DFT results

Compound; System; Theory; Remark; Quadrupole coupling C_Q of ¹⁷O [MHz]
amorphous In-Ga-Zn oxide (In:Ga:Zn = 1:3:6); "O atom (bonded to 1 Ga and 2 Zn; 3.01 Å from the defect) (the lower in coupling of 2 such) at an O vacancy holding one H (charge -1; as H on metal; the missing O was bonded to 1 Ga and 2 Zn; nearest metals Ga at 1.8 Å, Zn at 1.9 Å, Zn at 2.5 Å, Ga at 2.9 Å and Zn at 3.4 Å)"; LAK on r2SCAN geometries; "such values missed their lab check; a learned potential made the glass; it may ionize in a larger cell; metals trap two of the electrons, and in HSE06 such forms are almost never as stable as charge +1"; -3.65
In-Ga-Zn oxide (amorphous, 2:1:1 metal atomic ratio); "O atom (bonded to 3 In and 1 Zn; 2.69 Å from the defect) at interstitial H (charge -1; as a hydroxyl; nearest metals Zn at 2.6 Å, Ga at 2.7 Å, In at 2.7 Å, In at 2.7 Å and Zn at 3.1 Å)"; HSE06 on r2SCAN geometries; "such values missed their lab check; a learned potential made the glass; it may ionize in a larger cell; metals trap two of the electrons, and in HSE06 such forms are almost never as stable as charge +1"; 2.19